Computed values

## single Ga adatom on clean MgO(100)
r²SCAN+rVV10 results
shortest adatom–O bond length at the saddle point of the hop with the lowest activation energy: 2.56 angstrom
adatom height at the transition state of the easiest hop, relative to the clean surface's outermost atom: 2.18 angstrom
Bader charge in the transition state (TS) of the easiest hop: -0.08 e
Hirshfeld spin moment (absolute value) of the diffusing adatom at the top of the lowest hopping barrier: 0.62 μ_B

## individual antimony atom on a bare (0001)-oriented alpha-Al2O3 substrate
r²SCAN+rVV10 results
distance to the closest O atom at the energetically most favorable site: 2.16 angstrom
adsorption height at the most stable site, measured from the clean surface's topmost atom: 2.01 angstrom
q_Bader at the most stable adsorption site: 0.00 e
absolute value of the Hirshfeld-projected spin moment on the adatom, most stable site: 0.86 μ_B

## a single Pd adatom on bare anatase TiO2(101)
r²SCAN+rVV10 results
distance to the closest O atom at the energetically most favorable site: 2.07 angstrom
adsorption height at the most stable site, measured from the clean surface's topmost atom: 0.35 angstrom
q_Bader at the most stable adsorption site: 0.22 e
absolute value of the Hirshfeld-projected spin moment on the adatom, most stable site: 0.00 μ_B